At the HSE level, AgZn2AlTe4 in I-42m, tetragonal shows a calculated band gap of 2.0 eV.

At the HSE level, GaRhO3 in R-3, rhombohedral shows a calculated band gap of 3.4 eV.